formula & symmetry & case & functional & result \\
\hline
orthorhombic Y$_{2}$Au$_{3}$Si & #25 & +0.5% (100) biaxial strain & DFT (PBEsol) & average volume per atom 20.4 Å3/atom \\
La2CoGa10 & I4/mmm & - & DFT (PBEsol) & average volume per atom 18.4 Å3/atom \\
trigonal aluminum monosulfide & #164 & - & rev-vdW-DF2 & average volume per atom 21.9 Å3/atom \\
tetragonal HfNbZn$_{6}$ & #123 & - & SevenNet-l3i5 (machine-learned potential) & shear modulus (VRH average) 40.39 GPa; Young's modulus (Voigt–Reuss–Hill average) 108.8 GPa; elastic stiffness constant C$_{11}$ 151.2 GPa; elastic stiffness constant C$_{12}$ 102.1 GPa; elastic stiffness constant C$_{13}$ 102.8 GPa; elastic stiffness constant C$_{33}$ 153.0 GPa \\